DFT results

Q: What does HSE06 give for Sr4Ir2CdIn3 in Cm?
A: The calculated VBM–CBM gap is 0.00 eV.

Task: estimate the LDA result for Ga₂Al₃O₈ in #12.
Answer: near-Fermi-level density of states (DOS, window half-width ≈ 0.4 eV) 0.385 states/eV per atom

Q: What does PBEsol+DMFT give for a neutral Co vacancy (next to 8 Co and 4 Ni) in MnCo5Ni2 in P4/mmm (32-atom cell)?
A: The largest persistent d-electron local moment in the paramagnet is 3.383 Bohr magnetons and the largest instantaneous d-shell magnetic moment is 3.590 Bohr magnetons.

Task: estimate the MS-PBEl result for a (101) film of Au2In (about 9 Å thick, with Bi for the outermost In).
Answer: electron work function 3.90 eV

Task: estimate the PBEsol result for the (101̄0) surface of BeZn₂STe₂ in #186 (10.4 Å film).
Answer: conduction band minimum below the vacuum level 3.67 eV

Task: estimate the PBEsol result for Ti₂VSn in #123.
Answer: elastic modulus C13 100.3 GPa, elastic modulus C33 198.7 GPa, elastic modulus C44 73.89 GPa, Voigt-Reuss-Hill Poisson ratio ν_VRH 0.304, polycrystalline P-wave velocity 5.677 km/s and vt (polycrystal) 3.012 km/s

Task: estimate the optB88-vdW result for a Cd_Sc center in ScIn₂AlN₄ in #38 (1 in 4).
Answer: total magnetic moment per cell 1 Bohr magnetons and maximum local spin moment 0.215 Bohr magnetons

Task: estimate the PET-OMAD-S (machine-learned potential) result for La₄PdPSeS in #10.
Answer: bulk elastic modulus 75 GPa

Task: estimate the r2SCAN result for Ge₃Si₃N₈ in #9.
Answer: one-third of the trace of the high-frequency dielectric tensor 4.369 and n∞ (orientational average) 2.090

Task: estimate the vdW-DF-C09 result for the (110) surface of LaPd₂Sn₂ in #12 (13.0 Å film).
Answer: near-Fermi-level density of states (DOS, window half-width ≈ 0.2 eV) 0.523 states/eV per atom

Q: What does r2SCAN give for Cu₂Sn₃ in #167?
A: The average volume per atom is 21.0 Å3/atom.

Q: What does HSE06 give for the (110) surface of Nb₃Ru₄Al in #123 (8.7 Å film) (remark: doubtful: it includes the strain energy of another functional's geometry)?
A: The γ_surf is 2.31 J m-2.

Task: estimate the SOGGA result for Sr₄SbAsBr₂ in #119.
Answer: bulk elastic modulus 30 GPa

Task: estimate the r2SCAN+SOC result for Ga substituting for Zn in Ca2MgZn3 in R-3m (1 in 12).
Answer: near-Fermi-level density of states (DOS, window half-width ≈ 0.4 eV) 0.531 states/eV per atom

Task: estimate the HSEsol result for the (100) surface of Cs₂MoOF₅ in #107 (9.7 Å film).
Answer: valence band maximum below the vacuum level 5.82 eV

Task: estimate the HSE06 result for BaIr2 in P4332.
Answer: calculated VBM–CBM gap 0.00 eV

Task: estimate the HSE06 result for a V_F× center (4-fold site) in RbLi₂F₃ in #139 (30-atom cell, from the pure elements) (remark: doubtful: it includes the strain energy of another functional's geometry).
Answer: formation energy 6.93 eV

Task: estimate the HSE06 result for the (112̄0) surface of trigonal potassium hexahydridosilicate (10.6 Å film).
Answer: γ_surf 0.38 J m-2

Q: What does HSE06@PBE give for the (100) surface of InAlPAs in #31 (4.1 Å film)?
A: The calculated minimum direct energy gap is 2.574 eV.

Task: estimate the evGW0@r2SCAN result for SnPtO4 in I41md.
Answer: calculated widest band gap in the vicinity of the Fermi level 2.785 eV and calculated E_LUMO − E_HOMO 2.785 eV

Q: What does EAM (force field) give for the (100) surface of Ti₂TaW₂Mo₄ in #12 (12.7 Å film)?
A: The γ_surf is 2.20 J m-2.

Task: estimate the PBEsol result for Zr3TaAl2C2 in Cm.
Answer: average volume per atom 16.1 Å3/atom

Q: What does r2SCAN+SOC give for a N_C center (next to 6 Zr) in HfZr₃C₄ in #166 (1 in 16) (remark: doubtful: it includes the strain energy of another functional's geometry)?
A: The substitution energy E_sub is -2.26 eV.

As measured, Ta (Im-3m) has a mean surface energy of 2.5 J/m² (solid at melting point).
Task: estimate the HSE06 result for the (001) surface of α-tantalum (4.9 Å film) (remark: doubtful: it includes the strain energy of another functional's geometry).
Answer: γ_surf 2.65 J m-2